Task: estimate the MACE-MPA-0 (machine-learned potential) result for WGeSi (No. 43) (remark: without LO-TO splitting).
Answer: highest-frequency Γ mode without LO–TO splitting 317 cm⁻¹